wurtzite gallium nitride, nearest-neighbor N_{i}–Si_{Ga} pair, charge +1, spin 1/2, about Cs symmetry, nucleus: Si with 4 N at 1.69 to 1.78 Å, part of the defect, 2.61 Å from the atom with the most spin
functional: r2SCAN on HSE06 geometries
remark: the isotropic part lacks core polarization
isotropic ²⁹Si hyperfine coupling a: -106 MHz
axial ²⁹Si hyperfine coupling b (A∥ = a + 2b): -8.41 MHz

AlH(CH3)2 + SiF4 → AlH(CH3)F + SiF3CH3 (gas-phase ligand exchange)
functional: ωB97X-D3(BJ)
activation entropy at 298 K and 1 bar (from separated reactants, singlet path): -176.6 J/(mol K)
zero-point contribution to the activation enthalpy (from separated reactants, singlet path): 8.5 kJ/mol

amorphous gallium zinc oxide with an atomic Ga:Zn ratio of 1:1, O atom (bonded to 1 Ga and 2 Zn; 3.42 Å from the defect) at an O vacancy (charge +2; the missing O was bonded to 1 Ga and 2 Zn; nearest metals Ga at 2.3 Å, Zn at 2.4 Å, Zn at 2.9 Å, Ga at 2.9 Å and Ga at 3.1 Å)
functional: LAK on r2SCAN geometries
remark: such values missed their lab check; a learned potential made the glass
quadrupole coupling C_Q of ¹⁷O: 4.68 MHz

divanadium nitride [#162], Cr_{V}
functional: RPBE on r2SCAN geometries
magnetic moment of Cr: 0.42 μB

silicon (110) passivated with hydrogen except at the sites involved, reaction BH2* + H* → BH* + H2(g) (elimination from an adsorbed fragment; the group's H leaves with the other site's H) at two bonded surface atoms (Ge-BH2 and Ge-H), 1.25 nm² cell
functional: r2SCAN+rVV10
remark: its k-points omit Γ, so the gap may be too wide
highest occupied level of the slab (before the step, relative to vacuum): -5.29 eV
lowest unoccupied level of the slab (before the step, relative to vacuum): -3.41 eV
highest occupied level of the slab (after the step, with any gaseous product gone, relative to vacuum): -5.19 eV
lowest unoccupied level of the slab (after the step, with any gaseous product gone, relative to vacuum): -3.53 eV

clean (001) face of TiSi2 in the C54 structure, surface Ti atom (bonded to 7 Si, and to S of the adsorbate; 0.1 Å below the adsorbate-free surface's top heavy atom) beside adsorbed atomic S, coverage 0.64 per nm²
functional: PBEsol ΔSCF on r2SCAN+rVV10 geometries
remark: its lab check passed, but had no case like this; the thin slab distorts; the surface is metastable, as it has a lower form
core-level Ti 2p3/2 binding-energy shift (relative to the substrate's own line): 0.48 eV

interstitial C at the Σ3 (112)[1-10] STGB in fluorite CoSi2, one solute atom per 1.04 nm²
functional: r²SCAN
remark: not checked against measurements; it's nearly two separate defects in one place; the fracture surfaces are metastable
free-surface segregation energy from its most stable form, which pushes one Co off its site into an interstice, in bulk CoSi2 (negative if bound) (solute left where the cleavage finds it): -0.79 eV

the reaction CH3N(CH)CH3* → N(CH3)2* + CH* on Al-terminated D023-ZrAl3(110)
functional: harmonic transition-state theory on rev-vdW-DF2
remark: this method missed its lab check on barriers
log10 of the forward rate constant in s⁻¹ (200 °C): 6.4
log10 of the forward rate constant in s⁻¹ (300 °C): 7.7
log10 of the forward rate constant in s⁻¹ (400 °C): 8.6
log10 of the backward rate constant in s⁻¹ (300 °C, per site at unit coverages): -5.3

H interstitial near the interface of a-SiO2 and the (010) face of β-phase Ga2O3, 1.6 Å into the amorphous SiO2 from interface 2, bonded to 1 O at charge +1, bonded to 1 Ga at charge -1
functional: HSE06
remark: one site in one model; a metastable level; the H stays a proton, with its electrons on the stack's own atoms; its depth differs with its charge; this method missed its lab check
transition level above valence band of β-Ga2O3 (0/-1): 3.15 eV
transition level below conduction band of β-Ga2O3 (0/-1): 1.04 eV
transition level above valence band of amorphous SiO2 (0/-1): 2.95 eV
transition level below conduction band of amorphous SiO2 (0/-1): 4.52 eV

monoclinic zirconia, nearest-neighbor Ti_{Zr}–C_{O} pair, charge -1, spin 1/2, on the O site with 4 Zr at a mean 2.21 Å, about C1 symmetry, nucleus: Ti with 6 O at 1.91 to 2.42 Å and 1 C at 1.99 Å, part of the defect, 1.99 Å from the atom with the most spin
functional: DD-PBE0 on HSE06 geometries
remark: this charge is never the stable one
net spin on the atom (in its Voronoi cell): -0.027 electrons

Pt2Al3 [#164], O at a vacancy of Pt near Pt on Al's site, replacing one 1a Al atom
functional: RPBE + defect scattering theory
remark: not checked against measurements
residual resistivity in the dilute limit (averaged over directions): 47.1 μΩ cm per at.%

homogeneous gas-phase protolytic reaction between Ta(NH2)3I2 and NH3 producing Ta(NH2)4I and HI
functional: CCSD(T)//ωB97X-D3(BJ)
remark: the same calculation in ωB97M-V missed its lab check on transition metals' reaction enthalpies
reaction enthalpy at 298 K: 50.6 kJ/mol

amorphous In-Ga-Zn oxide (In:Ga:Zn = 1:1:4), O atom (neighbours Ga at 1.81 Å (which has 4 O), Zn at 1.95 Å (4 O), Zn at 1.95 Å (4 O)), defect-free, quenched sample 5
functional: r²SCAN
remark: not checked against measurements; a learned potential made the glass
initial-state O 1s binding-energy shift (relative to its element's mean in the defect-free film): -0.44 eV

4H-SiC (P63mc) doped with oxygen to 1.3×10²¹ cm⁻³ (2.78% of the silicon sites), periodic array of neutral dopants, site beside 4 C (hexagonal), at the undoped r2SCAN lattice, site symmetry m, no spin-orbit coupling
functional: TASK on r2SCAN geometries
remark: not checked against measurements; another form is close in energy, and other methods may prefer it
magnetic moment per dopant: 2 μB
magnetic moment on O: 0.15 μB
magnetic moment on O's neighbors: 0.86 μB

Ge(111), with one H on each top Ge atom, etch step (*Ge)GeH3 + *Ge-H → *Ge + *Ge + GeH4(g) (GeH4 leaving, with a neighbour's H; once the site has reacted with 2 H2), 1.25 nm² cell
functional: transition-state theory on r2SCAN+rVV10
remark: this method missed its lab check on barriers
log10 of the rate constant of crossing the barrier in s⁻¹ (25 °C): -6.6
log10 of the rate constant of crossing the barrier in s⁻¹ (250 °C): 2.2
log10 of the rate constant of crossing the barrier in s⁻¹ (600 °C): 6.9

pristine RuO2(110), ordered monolayer of the thiol C12H26S (R-SH → RS* + H*, R = dodecyl, H* on a surface anion), 5.1 molecules per nm², 2 per cell
functional: rev-vdW-DF2
remark: not checked against measurements; r2SCAN+rVV10's magnetism here may be an artefact
work function of the uncoated surface: 5.69 eV

interstitial C near the interface of SiO2 on the polar faces of 4H-SiC (model 3), 5.4 Å into the 4H-SiC from interface 2, the C face, (000-1), of 4H-SiC against SiO2, bonded to 1 C + 2 Si at charge +2, bonded to 4 Si at charge -2
functional: HSE06
remark: one site in one model; the defect moves or rebonds away from this site; its depth differs with its charge; this method missed its lab check
transition level above valence band of 4H-SiC (-1/-2): 2.98 eV
transition level below conduction band of 4H-SiC (-1/-2): 0.15 eV
transition level above valence band of amorphous SiO2 (-1/-2): 5.69 eV
transition level below conduction band of amorphous SiO2 (-1/-2): 1.78 eV

AlN (10-10) surface, OH:Al = 1:1 and H:N = 1:1 in the top layer, OH on Al and H on N, reaction O-H* + WF6 → O-WF5* + HF (first ligand exchange), 0.93 nm² cell
functional: RPBE//r2SCAN+rVV10
remark: r2SCAN+rVV10 missed its lab check on barriers
transition-state energy (relative to the separated reactants): 0.32 eV
reverse barrier (from the adsorbed products): 0.34 eV

iridium monosilicide [#62], vacancy-mediated Ag diffusion, on Ir's site, paired with a vacancy of Ir, axes b < a < c
functional: r²SCAN
remark: not checked against measurements; an upper bound; activation energies built on it missed their lab check
migration barrier (along [010]): 3.29 eV
upper bound on the migration barrier (within the (001) plane): 3.51 eV
upper bound on the migration barrier (in all three dimensions): 3.53 eV
top of the highest hop in which the guest moves (above the lowest guest-vacancy pair): 2.52 eV

restructured a-SiO2 terminated by free OH after adsorption of 5.5 HF molecules per nm², 1.45 nm² cell
functional: r2SCAN+rVV10
remark: a rebuilt layer, which a real surface needn't reach; one patch of a glass that a learned potential made
lowest unoccupied level of the slab's upper half (relative to vacuum): -2.40 eV

pristine ZrN(100), ordered monolayer of the carboxylic acid C19H38O2 (R-COOH → RCOO* + ½ H2, R = octadecyl), 3.18 molecules per nm², 1 per cell
functional: rev-vdW-DF2
remark: not checked against measurements
reaction energy per molecule (from the uncoated surface and the gas, negative if favourable): -4.26 eV
reaction energy per area (from the uncoated surface and the gas, negative if favourable): -13.6 eV/nm²
work function of the uncoated surface: 2.73 eV

ZnEt2 adsorbed on β-Si3N4(10-10) with 4.5 NH2 and 4.5 NH per nm², coverage 0.76 per nm², intact
functional: RPBE-D3//r2SCAN+rVV10
remark: not checked against measurements
adsorption energy (negative if bound): -1.03 eV

HfO2 (amorphous, 6.7 surface OH per nm²), Si atom (in Br3Si; bonded to 3 Br, and to O of the surface) of reacted SiBr4 (split into Br3Si (on O) and Br (on Hf)), coverage 0.84 per nm²
functional: HSE06 ΔSCF on r2SCAN+rVV10 geometries
remark: not checked against measurements; one small patch, and a learned potential made the glass; other products may be lower
core-level Si 2p3/2 binding-energy shift (relative to Si bonded to 4 Br in gaseous SiBr4): -2.43 eV

amorphous Al2O3 on an amorphous InGaZn4O7 substrate, In atom (bonded to 6 O at 2.04 to 2.25 Å; 2.6 Å from the defect's centre; 2.0 Å into the amorphous InGaZn4O7 from the interface) at interstitial H (charge +1; 2.1 Å into the amorphous InGaZn4O7 from the interface) in a stack
functional: PBEsol ΔSCF on HSE06 geometries
remark: atoms' shifts narrowly missed their lab check; one small model of the interface
core-level In 3d binding-energy shift (relative to the mean line inside the amorphous InGaZn4O7 without the defect): 0.18 eV
initial-state part of the In 3d shift (relative to the mean line inside the amorphous InGaZn4O7 without the defect): 0.07 eV
final-state (screening) part of the In 3d shift (relative to the mean line inside the amorphous InGaZn4O7 without the defect): 0.11 eV

nickel monoaluminide [#221], vacancy-mediated vanadium diffusion, on Ni's site, paired with a vacancy of Ni
functional: PBEsol on r2SCAN geometries
remark: not checked against measurements
solute-vacancy binding energy (positive if they attract): 0.12 eV

bixbyite yttrium oxide, nearest-neighbor Ge_{Y}–F_{O} pair, in its lowest form at each charge
functional: DD-r2SCAN
remark: not checked against measurements
lowest principal value of the elastic dipole (positive if it expands the crystal) (charge +2, Fermi level at the valence band top): -10.8 eV
middle principal value of the elastic dipole (positive if it expands the crystal) (charge +2, Fermi level at the valence band top): -10.3 eV
highest principal value of the elastic dipole (positive if it expands the crystal) (charge +2, Fermi level at the valence band top): -6.5 eV

reaction Cu(P(CH3)3)(acac)* → Cu(acac)* + P(CH3)3* on Al-terminated θ-CuAl2(001) precovered with 16.4 H per nm², 1.83 nm² cell, acac: acetylacetonate
functional: RPBE//rev-vdW-DF2
remark: the surface itself rearranges; a bond is so stretched that an adsorbate may be little more than its pieces; the layer rearranges into a higher form than its reference, and a lower one may exist; an adsorbed state may be short-lived; it may split as it lands; the saddle has no imaginary mode on a rigid slab; may include a further rebuilding of the surface; the reactant is unbound in this method, so this means little
activation barrier from the adsorbed reactant: 1.08 eV

elementary step CF3C(O)O* → CF2C(O)O* + F* on O-covered Ir(111) with 5.8 preadsorbed O atoms per nm², 1.03 nm² cell
functional: RPBE//rev-vdW-DF2
remark: not checked against measurements
reaction energy (each species adsorbed separately): 1.23 eV

MoSi2 [I4/mmm], cleavage through a sheet of B on Si sites in the (001) plane, C11b structure, 2.44 B per nm² or 1 per 4 primitive cells of the plane, neutral cell, cut between atomic planes 1.33 Å apart, with Si outermost on both sides
functional: PBEsol on rescaled r2SCAN geometries
remark: not checked against measurements; may be of another magnetic state
change in the rigid work of separation per B atom (from the pure crystal's): 0.14 eV
peak traction (in rigid separation, estimated at r2SCAN's peak opening): 36.3 GPa
relative change in the peak traction (from the pure crystal's, estimated at r2SCAN's peak opening): 1.3 %

amorphous In-Ga oxide (In:Ga = 3:1), O atom (bonded to 4 In; 2.83 Å from the defect) at an O vacancy (charge +2; the missing O was bonded to 3 In and 1 Ga; nearest metals In at 2.2 Å, Ga at 2.2 Å, In at 2.3 Å, In at 2.5 Å and In at 3.3 Å)
functional: LAK on r2SCAN geometries
remark: such values missed their lab check; a learned potential made the glass; the structure isn't a minimum in HSE06
quadrupole coupling C_Q of ¹⁷O: 2.05 MHz

rutile titanium dioxide, Ir_{Ti}, charge +1, spin 1, about D2h symmetry, nucleus: O with 3 Ti at 1.94 to 1.98 Å, 4.57 Å from the atom with the most spin, mean of 8 alike
functional: PBEsol on HSE06 geometries
isotropic ¹⁷O hyperfine coupling a: -0.19 MHz
axial ¹⁷O hyperfine coupling b (A∥ = a + 2b): -0.58 MHz
net spin on the atom (in its Voronoi cell): 0.006 electrons

unmodified platinum (111), ordered monolayer of the sulfonic acid C10H5F17O3S (R-SO3H → RSO3* + ½ H2, R = 1H,1H,2H,2H-perfluorodecyl), 3.75 molecules per nm², 1 per cell
functional: rev-vdW-DF2
remark: this kind of calculation missed its lab check; includes a rearrangement of the surface
monolayer thickness (from the uncoated surface's top atom to the molecules', not counting H): 15.3 Å